r2SCAN+rVV10 run on MgZn4Te5 (P3m1) finished: formation energy = -0.6 eV atom⁻¹